{"formula": "lone Hf adatom on stepped Pt(111) at the B step (triangular microfacet)", "xc": "PBEsol", "remark": "the adatom is metastable, as it's lower once it enters or rearranges the surface", "energy at the step's foot relative to the terrace [eV]": -1.233}